Q: What does DFT (r2SCAN) give for Zr_Al near the a-ZrO2/a-Al2O3 interface (site in the amorphous Al2O3 film, 1.0 Å off interface 1, CN = 5 (O)) (remark: one site in one model; the glass itself may hold the carrier; not converged with the cell's size; the same calculation in HSE06 missed its lab check)?
A: The (+1/-1) charge transition level above the a-ZrO2 VBM is 3.83 eV.